| compound | space group | theory | remark | energy of mixing ΔE_mix (reference states: HgGaSbTe and HgGaAsTe, both in space group R3m) [meV/atom] |
|---|---|---|---|---|
| Ga₃Hg₃Sb₂AsTe₃ | Cm | r2SCAN+SOC | doubtful: it includes the strain energy of another functional's geometry | -1.284 |